{"formula": "gaseous HfCp2", "case": "name: bis(cyclopentadienyl)hafnium", "xc": "G0W0@ωB97X-D3(BJ)//ωB97X-D3(BJ)", "remark": "not checked against measurements; a ground state's spin is unsure", "binding energy of occupied level 7, counted from the highest, with levels of like energy grouped [eV]": 12.6, "binding energy of occupied level 8, counted from the highest, with levels of like energy grouped [eV]": 13.0, "binding energy of occupied level 9, counted from the highest, with levels of like energy grouped [eV]": 13.6, "binding energy of occupied level 10, counted from the highest, with levels of like energy grouped [eV]": 13.7, "binding energy of occupied level 11, counted from the highest, with levels of like energy grouped [eV]": 17.4, "binding energy of occupied level 12, counted from the highest, with levels of like energy grouped [eV]": 17.9}
{"formula": "gaseous AsH2Et", "case": "name: ethylarsine", "xc": "G0W0@ωB97X-D3(BJ)//ωB97X-D3(BJ)", "binding energy of occupied level 7, counted from the highest, with levels of like energy grouped [eV]": 15.8, "binding energy of occupied level 8, counted from the highest, with levels of like energy grouped [eV]": 19.2}
{"formula": "gaseous FeF(CO)2", "case": "name: dicarbonylfluoroiron", "xc": "G0W0@ωB97X-D3(BJ)//ωB97X-D3(BJ)", "remark": "not checked against measurements; a ground state's spin is unsure", "binding energy of occupied level 7, counted from the highest, with levels of like energy grouped [eV]": 11.3, "binding energy of occupied level 8, counted from the highest, with levels of like energy grouped [eV]": 12.5, "binding energy of occupied level 9, counted from the highest, with levels of like energy grouped [eV]": 13.1, "binding energy of occupied level 10, counted from the highest, with levels of like energy grouped [eV]": 13.2, "binding energy of occupied level 11, counted from the highest, with levels of like energy grouped [eV]": 13.4, "binding energy of occupied level 12, counted from the highest, with levels of like energy grouped [eV]": 13.8}
{"formula": "gaseous c-C6H12", "case": "name: cyclohexane", "xc": "G0W0@ωB97X-D3(BJ)//ωB97X-D3(BJ)", "binding energy of occupied level 7, counted from the highest, with levels of like energy grouped [eV]": 16.3, "binding energy of occupied level 8, counted from the highest, with levels of like energy grouped [eV]": 18.5, "binding energy of occupied level 9, counted from the highest, with levels of like energy grouped [eV]": 20.0}
{"formula": "gaseous As(OEt)", "case": "name: ethoxoarsenic", "xc": "G0W0@ωB97X-D3(BJ)//ωB97X-D3(BJ)", "remark": "not checked against measurements", "binding energy of occupied level 7, counted from the highest, with levels of like energy grouped [eV]": 13.6, "binding energy of occupied level 8, counted from the highest, with levels of like energy grouped [eV]": 13.7, "binding energy of occupied level 9, counted from the highest, with levels of like energy grouped [eV]": 14.5, "binding energy of occupied level 10, counted from the highest, with levels of like energy grouped [eV]": 14.7, "binding energy of occupied level 11, counted from the highest, with levels of like energy grouped [eV]": 15.5, "binding energy of occupied level 12, counted from the highest, with levels of like energy grouped [eV]": 16.4}
{"formula": "gaseous Si(OMe)2(OiPr)", "case": "name: isopropoxodimethoxosilicon", "xc": "G0W0@ωB97X-D3(BJ)//ωB97X-D3(BJ)", "remark": "not checked against measurements", "binding energy of occupied level 7, counted from the highest, with levels of like energy grouped [eV]": 12.1, "binding energy of occupied level 8, counted from the highest, with levels of like energy grouped [eV]": 12.5, "binding energy of occupied level 9, counted from the highest, with levels of like energy grouped [eV]": 12.9, "binding energy of occupied level 10, counted from the highest, with levels of like energy grouped [eV]": 13.5, "binding energy of occupied level 11, counted from the highest, with levels of like energy grouped [eV]": 13.8, "binding energy of occupied level 12, counted from the highest, with levels of like energy grouped [eV]": 13.9}
{"formula": "gaseous Ta(OMe)5", "case": "name: pentamethoxotantalum", "xc": "G0W0@ωB97X-D3(BJ)//ωB97X-D3(BJ)", "remark": "not checked against measurements", "binding energy of occupied level 7, counted from the highest, with levels of like energy grouped [eV]": 14.3, "binding energy of occupied level 8, counted from the highest, with levels of like energy grouped [eV]": 14.6, "binding energy of occupied level 9, counted from the highest, with levels of like energy grouped [eV]": 14.9, "binding energy of occupied level 10, counted from the highest, with levels of like energy grouped [eV]": 15.2, "binding energy of occupied level 11, counted from the highest, with levels of like energy grouped [eV]": 15.3, "binding energy of occupied level 12, counted from the highest, with levels of like energy grouped [eV]": 15.6}
{"formula": "gaseous Mo(PH3)", "case": "name: (phosphine)molybdenum", "xc": "G0W0@ωB97X-D3(BJ)//ωB97X-D3(BJ)", "remark": "not checked against measurements; a species has a lower, rearranged form", "binding energy of occupied level 7, counted from the highest, with levels of like energy grouped [eV]": 21.7}